DFT results

## Fe1 Nb2 Ta1 Zr2 (space group C2/m)
MACE-MPA-0 (machine-learned potential) results
B0: 141 GPa

## Ag1 Cu2 Ni1 (space group R3m)
MACE-MPA-0 (machine-learned potential) results
B0: 125 GPa

## C1 Hf3 N2 Nb1 (space group Imm2)
PBEsol results
B0: 242 GPa

## At2 Pb1 (space group Cmc2₁)
rVV10 results
B0: 17 GPa

## C2 Ge1 Hf4 P1 (space group P6̄m2)
PET-OMat-S (machine-learned potential) results
B0: 164 GPa

## YCu2Si2 (space group Fmmm)
HSE12s results
B0: 114 GPa

## ScCo6Ge4Si2 (space group P6/mmm)
PBEsol results
B0: 194 GPa

## Ag1 Au1 Cu1 Ga2 (space group Fmm2)
PBEsol results
remark: doubtful: it relaxed to a cell whose proportions differ from the given one's by over 8%
B0: 115 GPa

## Y4InS3 (space group I4/mmm)
PBEsol results
B0: 82 GPa

## Ni2 Sn1 Zr1 (space group P6₃/mmc)
PBEsol results
B0: 162 GPa

## Cu1 Fe3 Sc2 (space group P6₃/mmc)
PBEsol results
B0: 132 GPa

## wurtzite ZnO (space group P63mc)
CHGNet 0.3.0 (machine-learned potential) results
B0: 122 GPa
lab value: bulk modulus = 143 GPa (hexagonal, polycrystal, 293 K)

## Ni1 Pd5 Si3 (space group Amm2)
MACE-MPA-0 (machine-learned potential) results
B0: 165 GPa

## ordered AgSn₀.₅Si₁.₅As₃ (space group P1)
PET-MAD-S 1.6 (machine-learned potential) results
B0: 59 GPa

## As2 Ga4 N1 P1 (space group I4̄2m)
r2SCAN results
B0: 94 GPa

## Cd3 Mg1 S4 Te2 Zn2 (space group Cm)
PET-OMat-S (machine-learned potential) results
B0: 48 GPa

## Mn5 Te6 (space group R3̄)
r2SCAN results
remark: doubtful: it relaxed to a cell whose proportions differ from the given one's by over 8%
B0: 50 GPa

## CuSbSe (space group P213)
PBEsol results
B0: 81 GPa

## Cd1 Pb2 Sn1 Te4 (space group P2/m)
SG4 results
B0: 49 GPa

## Al3GaSb2As2 (space group Cmm2)
PET-MAD-S 1.6 (machine-learned potential) results
B0: 58 GPa

## Pt1 Sc1 Zn1 (space group P6̄2m)
PBEsol results
B0: 129 GPa

## ordered Sc₃Hf₀.₅Zr₀.₅ (space group Pmm2)
PBEsol results
B0: 68 GPa

## ScAlInTe4 (space group Imma)
PET-MAD-S 1.6 (machine-learned potential) results
B0: 47 GPa

## N3 P1 Zn2 (space group Cmc2₁)
PET-OMAD-S (machine-learned potential) results
B0: 184 GPa

## Co3 Ir1 Nb4 Pb4 (space group P4̄3m)
HISS results
B0: 178 GPa

## C3 Hf2 Ta2 (space group R3m)
PET-OMAD-S (machine-learned potential) results
B0: 213 GPa

## Ag1 Au3 La6 (space group Amm2)
PBEsol results
B0: 49 GPa

## NiCuAg5Zn (space group Pmmm)
MACE-MPA-0 (machine-learned potential) results
B0: 94 GPa

## Au1 Cu1 Ir4 Zn6 (space group C2/m)
HSE06 results
B0: 185 GPa

## ordered Hg₀.₂₅Cd₀.₇₅S (space group Amm2)
PET-MAD-S 1.6+D3(BJ) (machine-learned potential) results
B0: 61 GPa

## Co3 Fe1 Ga4 (space group P4/mmm)
HSE06 results
remark: doubtful
B0: 111 GPa

## Cl5 K2 Ni1 (space group I4mm)
SevenNet-l3i5+D3(BJ) (machine-learned potential) results
B0: 17 GPa